DFT results

[r2SCAN molecular dynamics] initially bare monoclinic HfO2(-111), then modified (O replaced by 2 F: 0.8 per nm²), recoil ejection of HfF from the surface, kick along the outward normal to the group HfF as a whole with ligands that it shared with its neighbours, which has 5 Hf-O, 1 Hf-F and 1 F-Hf bonds to the surface and whose Hf lies 1.23 Å below the highest atom, 1.31 nm² cell at 0 K, one trajectory after a recoil of 19.28 eV (remark: may be off, as the trajectory didn't conserve energy well): greatest force pulling the HfF back = 7.08 eV/Å, rise of the HfF at the greatest force = 1.1 Å, angle of its flight from the normal (as the HfF2O comes clear) = 44 degrees, kinetic energy of its lateral motion (as the HfF2O comes clear) = 0.88 eV, kinetic energy of its rotation and vibration (as the HfF2O comes clear) = 1.63 eV, kinetic energy of the slab (as the HfF2O comes clear) = 2.44 eV